Computed values

Calculations on GaAlNSb in Cc with r2SCAN+SOC yield an electron effective mass m* of 0.11 m_e. With HSE, we obtain for the (11-20) surface of CsRbHCl in R3m (9.1 Å film) a film thickness (nucleus to nucleus) of 7.223 angstrom and a shortest interatomic distance of 2.831 angstrom. Calculations on LaHfSbO$_6$(11-20) in P312 (d$_{slab}$ = 8.1 Å) with HSE yield an ionisation energy of 7.74 eV. Calculations on a neutral carbon-site vacancy (site 1 of 2) in Hf$_4$Ta$_2$Al$_3$C$_3$ in C2/c (pure-element reservoirs, 24-atom supercell) with r²SCAN yield a ΔE$_f$ of 3.62 eV. With PET-OMAD-S (machine-learned potential), we obtain for Mg$_2$CdZn$_2$Te$_5$ in I-4m2 an atomic volume of 31.3 Å³ per atom. Calculations on TaVGe in Pnma with r2SCAN+SOC yield a near-Fermi-level density of states (DOS, window half-width ≈ 0.4 eV) of 0.414 states/eV per atom. Calculations on a neutral nitrogen-site vacancy in In$_5$N$_2$P$_2$Sb in I-4m2 (pure-element reservoirs, 30-atom supercell) with r²SCAN yield a ΔE$_f$ of 0.05 eV. Calculations on tetragonal intermetallic YMn2Al5 in I4/mmm with GGA-PBEsol yield a near-Fermi-level density of states (DOS, window half-width ≈ 0.4 eV) of 0.506 states/eV per atom, a DOS spin polarization near E$_F$ of -23.27 % and a largest atomic spin magnetic moment of 2.145 μB. Calculations on LaNiAl$_4$Ge$_2$(10-10) in R-3m (d$_{slab}$ = 4.7 Å) with r²SCAN yield a computed energy band gap of 0.00 eV. With optB88-vdW, we obtain for CsCl-type RuSi in Pm-3m a near-Fermi-level density of states (DOS, window half-width ≈ 0.4 eV) of 0.161 states/eV per atom. Calculations on a neutral iridium-site vacancy in Sc$_2$IrAl in Fm-3m (32 atoms/cell) with GGA-PBEsol yield a near-Fermi-level density of states (DOS, window half-width ≈ 0.4 eV) of 0.498 states/eV per atom. Calculations on RhAgAuZn3 in I4/mmm with r²SCAN yield a heat of formation of -0.28 eV/atom. With HSE, we obtain for TiCu$_3$Al$_2$(10-10) in P6$_3$/mmc (d$_{slab}$ = 10.6 Å) (remark: doubtful: it includes the strain energy of another functional's geometry) a specific surface energy of 1.90 J/m2. Calculations on MgZnSSe in Cm with HSE yield a lattice parameter a of 14.81 angstrom, a unit-cell parameter b of 4.019 angstrom, a lattice parameter c of 9.570 angstrom, a calculated density of 3.635 g/cm³, an average nearest-neighbour interatomic distance of 2.407 angstrom and a conventional unit cell angle β of 105.0 deg. With PBEsol+DMFT, we obtain for Fe3W in Pm-3m a maximum dynamically screened moment of a d shell in the paramagnetic state of 0.511 μB, a largest unscreened (instantaneous) d-shell local moment of 1.833 μB and a quasiparticle mass enhancement of 1.722. Calculations on a neutral S vacancy (site 2 of 4) in KCr5S8 in C2/m (28-atom cell) with HSE (remark: not the ground state; doubtful) yield a computed max. energy gap near E$_F$ of 0.515 eV. Calculations on K$_2$NaTiOF$_5$(100) in I4mm (d$_{slab}$ = 5.9 Å) with HSE yield a specific surface energy of 0.38 J/m2. Calculations on Co$_3$NiPt$_4$ in P1 with r²SCAN yield a near-Fermi-level density of states (DOS, window half-width ≈ 0.4 eV) of 0.845 states/eV per atom, a DOS spin polarization near E$_F$ of -63.89 %, a largest atomic spin magnetic moment of 2.189 μB and an excess enthalpy over a mechanical mixture of C2/m NiPt and C2/m CoPt of -5.772 meV atom⁻¹. Calculations on RuSbS in P2$_1$ with PET-OMAD-S (machine-learned potential) yield a shear modulus (VRH average) of 79.61 GPa, an E$_{Hill}$ of 199.7 GPa, a maximum zone-centre phonon frequency ω$_{max}$ of the modelled cell of 402.9 cm-1, a Poisson's ratio from the Hill-averaged bulk and shear moduli of 0.254, a longitudinal wave speed c$_L$ in a polycrystal of 5.563 km/s and an aggregate shear-wave velocity V$_S$ of 3.192 km/s. Calculations on a calcium atom occupying a holmium lattice site in HoBi$_2$O$_4$Cl in P4/mmm (on 1 of 4 sublattice sites) with HSE (remark: doubtful) yield a computed max. energy gap near E$_F$ of 2.323 eV, a total spin moment m$_s$ of the cell of 11.5 μB and a largest atomic spin magnetic moment of 3.931 μB. Calculations on RbHgBr$_3$(001) in C2/m (d$_{slab}$ = 20.4 Å) with GGA-PBEsol yield an ionisation energy of 6.30 eV. With GGA-PBEsol, we obtain for BaCuBi(110) in I4$_1$md (d$_{slab}$ = 5.0 Å) an electron affinity (EA) of 3.31 eV. With r²SCAN, we obtain for a neutral Bi-on-Ca antisite (site 1 of 2) in Ca2SnBiO6 in R3 (30-atom cell) an average outward breathing displacement of the defect's nearest neighbours of -0.005 angstrom and a greatest distance moved by any host atom of 0.189 angstrom. With PET-OMat-S+D3(BJ) (machine-learned potential), we obtain for a gallium atom occupying an indium lattice site in thortveitite-type indium disilicate (on 1 of 8 sublattice sites) a substitutional energy of -0.11 eV.